When Cu₉Se₈ [#1] is calculated with r²SCAN, the occupation n_3d per Cu atom is 9.6, the band center ε_3d − EF of occupied Cu states is -2.57 eV, the occupation n_4p per Se atom is 4.8 and the band center ε_4p − EF of occupied Se states is -3.37 eV. We ran r²SCAN on Ti6PdGe [Pm-3] and found that its occupation n_3d per Ti atom is 3.0, its band center ε_3d − EF of occupied Ti states is -1.18 eV, its occupation n_4d per Pd atom is 9.1, its band center ε_4d − EF of occupied Pd states is -3.89 eV, its occupation n_4s per Ge atom is 1.4 and its band center ε_4s − EF of occupied Ge states is -9.29 eV.